Computed values

Q: What does r2SCAN give for SrRhZnSi2 [I-4m2]?
A: The mean imaginary part of the interband dielectric function from 800 to 2500 nm is 25.

Task: estimate the r2SCAN result for LaCr6S8 [R-3].
Answer: NN Cr–S separation 2.34 angstrom and NN La–S separation 2.87 angstrom

Task: estimate the HSE06 result for Cs2TiI2Cl4 [I4/mmm].
Answer: theoretical VBM–CBM gap 2.3 eV

Task: estimate the r2SCAN result for Ti2FePt9 [P4/mmm].
Answer: ρ × λ (worst axis) 28.0 ×10⁻¹⁶ Ω m²